DFT results

rutile germania in P42/mnm, H_i, charge state +1, Cs symmetry by r2SCAN => H–O bond length at the defect 0.990 Å, H...O separation between the hydrogen of the defect and the closest acceptor it points towards 1.925 Å, net μ_spin 0 μB
Si2N2O in Cmc21, Sn on Si's site, net spin 1 μB at charge -1 and 0 μB at charge -2 by DD-r2SCAN + one-dimensional multiphonon theory with HSE06 coupling (remark: one charge is never the lowest (negative U); one vibration describes it poorly; such values missed their lab check badly, and real capture can be far faster) => direct MPE electron capture cross section at 300 K (initial charge -1) 3.5e-19 cm²
Si(100)-2×1 with the dangling bond of every dimer atom saturated by one H, etch step (*Si)SiBr3 + HBr(g) → *SiH + SiBr4(g) (HBr breaking the last Si-Si back bond; once the site has reacted with 2 HBr), computational cell spanning 1.18 nm² in the surface plane by transition-state theory on RPBE//r2SCAN+rVV10 (remark: r2SCAN+rVV10 missed its lab check on barriers; a lower path may exist) => log10(r/s⁻¹) for barrier crossing per vacant site from the gas at 1 Torr and 25 °C -33.5, log10(r/s⁻¹) for barrier crossing per vacant site from the gas at 1 Torr and 250 °C -17.9, log10(r/s⁻¹) for barrier crossing per vacant site from the gas at 1 Torr and 600 °C -9.5
a-InGaZnO (In:Ga:Zn = 1:1:4), O vacancy (charge +1; the missing O was bonded to 1 In and 3 Zn; nearest metals Zn at 1.7 Å, Zn at 1.9 Å, In at 2.1 Å, Zn at 2.5 Å and Ga at 3.6 Å) by r2SCAN (remark: not checked against measurements; a learned potential made the glass; it may ionize in a larger cell; this form is never the stable one in HSE06) => square root of the second central moment of the full EPR spectrum due to In, Ga and H hyperfine interactions 41.8 mT, standard deviation of the full EPR spectrum due to In, Ga and H hyperfine splittings excluding the largest-contributing nucleus 5.7 mT, spin participation ratio (as a fraction of a cell of about 160 atoms) 0.090
the reaction RuF5* + Si* → RuF4* + SiF* on Ru/Si-terminated CsCl-type RuSi(110) by rev-vdW-DF2 (remark: this method puts whole depositions too far uphill) => reaction energy for separately adsorbed reactants and products -1.68 eV
OH-terminated amorphous HfO2 (6.7 OH nm⁻²), reaction APTES → Si(OEt)2(C3H8N)* + OEt* (with further changes of bonds; APTES = (3-aminopropyl)triethoxysilane), 1.19 nm² slab cell, gas phase at 10 Pa by transition-state theory on rev-vdW-DF2//r2SCAN+rVV10 (remark: this method missed its lab check on sticking probabilities; a lower path may exist; one patch of a glass that a learned potential made) => log10 of the first-order rate constant for reaction of the adsorbed species, in s⁻¹, at 250 °C 2.3
O segregated at the Σ5 (210)[001] symmetric tilt grain boundary in fcc Ir, solute coverage of one atom per 0.83 nm² by r2SCAN (remark: this method missed its lab check) => minimum segregation energy over all sites, relative to a substitutional site in bulk Ir (negative if bound) -1.36 eV
Ni in Fm-3m, Mg on Ni's site by PBEsol => local magnetic moment on the solute atom 0.0 μB, total magnetization change on defect formation -2.0 μB
wurtzite aluminum nitride in P63mc, Mo_Al, defects of charge +3, no scattering by free electrons or holes, mean over crystal directions by HSE06 (partly with r2SCAN force constants) + T-matrix and Boltzmann transport (remark: the same calculation in r2SCAN missed its lab check on dopants that give free carriers; the defect's scattering is probably a little low; from a small supercell, whose images affect the defect strongly) => defect density threshold for 10% suppression of κph at T = 300 K 3.2e+18 cm^-3, defect density threshold for 50% suppression of κph at T = 300 K 4.3e+19 cm^-3
gaseous PdBr2 by r2SCAN-D4//PBE0-D3(BJ) (remark: a ground state's spin is unsure) => singlet–triplet gap, E(triplet) − E(singlet) -12.4 kJ/mol
tetragonal V8O in P42/mnm by rev-vdW-DF2 (remark: open d shells are described poorly without a U) => ω_max (no LO–TO splitting) 675 cm^-1, ZPE 0.048 eV/atom, lattice vibrational entropy at T = 298 K per mol of formula units 208.5 J/(mol K)
bare Mo(110), reaction C4H7O* + H2O → butanal + OH* at a full inhibitor layer of butanal (bound by butanal → C4H7O* + ½ H2; 5.9 per nm²), 1.54 nm² cell by r2SCAN+rVV10 (remark: this method missed its lab check on layers' densities and losses; the reference surface relaxed to a lower form) => energy of the adsorbed products relative to the separated reactants -0.67 eV, energy of the separated products relative to the separated reactants 0.09 eV, energy of the separated products relative to the separated reactants, with surface annealing -0.05 eV, gaseous product desorption energy 0.75 eV
gas-phase reaction SiI(OMe)3 → Si(OMe)3 + I by a collision-limit estimate on CCSD(T)//PBE0-D3(BJ) (remark: not checked against measurements) => log10 of the upper-bound first-order rate constant (s⁻¹) in the high-pressure limit at 200 °C -21.3, log10 of the upper-bound first-order rate constant (s⁻¹) in the high-pressure limit at 300 °C -14.6, log10 of the upper-bound first-order rate constant (s⁻¹) in the high-pressure limit at 400 °C -9.9
zinc-blende SiGe in F-43m, Co on Si's site, an ordered alloy, in its lowest form at each charge by HSE06 (remark: not checked against measurements) => ε(0/-1) − E_VBM at ΔV/V = -1.5% (hydrostatic) 0.338 eV, ε(0/-1) − E_VBM at ΔV/V = +1.5% (hydrostatic) 0.320 eV, (0/-1) transition level above the valence band maximum under -2% biaxial (001) in-plane strain, for the lowest-energy orientation 0.347 eV, (0/-1) transition level above the valence band maximum under +2% biaxial (001) in-plane strain, for the lowest-energy orientation 0.095 eV, Fermi level above EV at which the stable charge state changes between 0 and -1, for the lowest-energy defect orientation at -1% strain under uniaxial stress along [110] 0.238 eV
a-Si3N4 surface bearing 4.3 NH2 groups and 4.3 NH groups per nm², reaction Mo(C6H6)2 → Mo(C6H6)* + C6H6 at a full inhibitor layer of acetic acid (bound by AcOH + NH2* → C2H3O2* + NH3; 4.3 per nm²), less one molecule per cell,, cell footprint 1.16 nm² by ωB97M-V//r2SCAN+rVV10 (remark: not checked against measurements; a structure isn't fully relaxed; its edge-sharing tetrahedra may be unusually reactive; one patch of a glass that a learned potential made; the slab has a lower form) => energy of the adsorbed products relative to the separated reactants 0.62 eV, energy of the separated products relative to the separated reactants 1.19 eV
gaseous CrO2F2⁺, doublet, cation of: difluorodioxochromium by ωB97X-D3(BJ) => zero-point energy EZP 0.284 eV, lowest harmonic vibrational frequency 240 cm^-1, maximum harmonic vibrational wavenumber 986 cm^-1
orthorhombic Ni2Si (dinickel silicide) in Pnma, randomly located nickel vacancy defects (V_Ni), 6.2 defects per 100 lattice sites, i.e. 9% of the Ni sublattice by PBEsol => RMS atomic displacement from lattice sites 0.11 Å, largest principal strain against the perfect crystal at equal volume (in any cell, uncertain by up to 2 points) 0.6 %
bare C54-TiSi2(001) slab, reaction MoCl5 → MoCl4* + Cl* at a full inhibitor layer of pyridine (bound by pyridine → C5H4N* + H*; 3.8 per nm²), less one molecule per cell,, 1.57 nm² slab cell, gas phase at 10 Pa by transition-state theory on r2SCAN+rVV10 (remark: not checked against measurements; other bonds change too; the inhibitors move aside, over an unknown barrier; the slab has a lower form; with estimated vibrations) => log10 of the site-normalised net rate (s⁻¹) at 250 °C, parallel reactions not considered 4.1, log10 of the site-normalised net rate (s⁻¹) at 400 °C, parallel reactions not considered 4.1, log10 of the site-normalised net rate (s⁻¹) at 550 °C, parallel reactions not considered 4.0
gaseous TaF3Cl2 by PBE0-D3(BJ) => min. d(Ta-F) (central atom–ligand) 1.840 Å, longest center-to-ligand Ta-F distance 1.871 Å, central-atom-to-ligand Ta-Cl distance 2.264 Å, intrinsic atomic orbital (IAO) charge of the central Ta atom 1.87 e, q(Ta) of the central atom from Bader analysis 2.99 e
hydroxylated (101) face of α-cristobalite (SiO2) bearing 4.9 Q³ silanols per nm², etch step (*O)3Sn(OH) + HCl(g) → (*O)3SnCl + H2O(g) (HCl replacing OH; Sn in place of the reacting Si atom), computational cell spanning 1.63 nm² in the surface plane by r2SCAN+rVV10 => bond length d_Sn–Cl in the product for the bond formed in the reaction 2.28 Å
NO adsorbed on the (010) surface of NiSi with mixed Ni/Si termination (lattice parameters b < a < c) by detailed balance with unit sticking on rev-vdW-DF2 (remark: this method missed its lab check on binding energies) => log10 of the rate constant for desorption in s⁻¹ at 200 °C -10.2, log10 of the rate constant for desorption in s⁻¹ at 300 °C -5.4, log10 of the rate constant for desorption in s⁻¹ at 400 °C -2.1
Ruddlesden-Popper Ba2TiO4, (001) film at 0% biaxial strain, space group Fmm2 by HSE06 on r2SCAN+rVV10 geometries (remark: not checked against measurements) => computed band gap Eg 3.5 eV
aqueous In-O scission with HCl as the etching species (InF2(H2O)-OIn(OH)2(H2O) cluster for In2O3), 3 additional explicit water molecules, 1 M preassociated etchant, incoming ligand binds to the metal first by LC-ωPBE-D3(BJ)/SMD//B3LYP-D4 (remark: this method missed its lab check; includes the metal's uptake of water; the metal may hold too few waters; forms with a further bridge, which can be much lower, were left out) => ΔGRC relative to isolated reactants (T = 25 °C) -104.3 kJ/mol, free energy of the In–Cl bond-forming transition state TS1 relative to the isolated reactants at 25 °C -56.7 kJ/mol, ΔG of the intermediate vs. separated reactants (bond intact, new ligand other than H2O on the metal, 25 °C) -113.8 kJ/mol, Gibbs free energy of TS2 (In–O bond cleavage) relative to the separated reactants at 25 °C -64.0 kJ/mol, product-complex free energy at 25 °C, referenced to the free reactants -78.2 kJ/mol
reaction in which the HF2⁻ anion in water splits the Si–N bond of SiF-NH at one vertex of a Si4(NH)6 cage mimicking silicon nitride (all other vertices bearing H), 3 additional explicit water molecules, 1 M etchant, associative pathway, not the lowest path found by r2SCAN-D4/SMD//B3LYP-D4 (remark: this method missed its lab check; ωB97M-V's Si-N barriers are far below those from measured etch rates) => ΔG‡ at 25 °C (maximum rise in G from the reactants or any prior minimum) 56.1 kJ/mol